Calculated properties

## monoclinic ZrO₂, Ti(Zr)-Oᵢ pair, charge -1, spin 1/2, about C1 symmetry, nucleus: Zr with 7 O at 2.06 to 2.28 Å, 3.2 Å from the atom with the most spin
HSE06 hybrid DFT results
remark: this charge is never the stable one; the sign means little, as η is near 1
⁹¹Zr quadrupole coupling constant C_Q: -20.0 MHz
asymmetry of the EFG tensor: 0.95

## zircon-type ZrSiO₄, Al(Si), charge +1, spin 1, about C2 symmetry, nucleus: Zr with 8 O at 2.06 to 2.30 Å, 2.22 Å from the atom with the most spin, mean of 2 alike
PBEsol on HSE06 geometries results
remark: a lower, rearranged state exists; not a gapped ground state in this method; the sign means little, as η is near 1
⁹¹Zr quadrupole coupling constant C_Q: -20.0 MHz

## hexagonal La₂O₃ [P3̄m1], Hf(La)-Zr(La) pair, charge +1, spin 1/2, about Cs symmetry, nucleus: Zr with 5 O at 2.05 to 2.16 Å, part of the defect and with the most spin
DD-PBE0 on HSE06 geometries results
remark: this charge is never the stable one; the sign means little, as η is near 1
⁹¹Zr quadrupole coupling constant C_Q: 47.7 MHz

## ordered Hf₀.₅Zr₀.₅O₂ [Pc], Al(Hf)-Al(Zr) pair, polar orthorhombic phase, Hf and Zr in alternate (001) planes, charge -1, spin 1/2, about C1 symmetry, nucleus: Zr with 7 O at 2.01 to 2.40 Å, 2.4 Å from the atom with the most spin
DD-PBE0 on HSE06 geometries results
remark: this charge is never the stable one
⁹¹Zr quadrupole coupling constant C_Q: -51.3 MHz
site spin magnetisation (Voronoi-cell integration): -0.007 electrons

## AlN, Hf(Al)-Zr(Al) pair, charge 0, spin 1, about Cs symmetry, nucleus: Zr with 5 N at 2.09 to 2.79 Å, part of the defect and with the most spin
DD-PBE0 on HSE06 geometries results
remark: not checked against measurements; the ground state is unsure
⁹¹Zr quadrupole coupling constant C_Q: -24.6 MHz

## ferroelectric orthorhombic HfO₂, Ti(Hf)-Zr(Hf) pair, charge -1, spin 1/2, about C1 symmetry, nucleus: Zr with 7 O at 2.04 to 2.30 Å, part of the defect, 3.73 Å from the atom with the most spin
PBEsol on HSE06 geometries results
remark: not checked against measurements; the electron may be partly the host's own
⁹¹Zr quadrupole coupling constant C_Q: -21.3 MHz